First-principles data

Y2Sc2In3N7 (R3m), neutral In vacancy (V_{In}) (site 1 of 3), pure-element reservoirs, 42-atom supercell by vdW-DF-cx (remark: doubtful: it includes the strain energy of another functional's geometry) => formation energy E_f 5.40 eV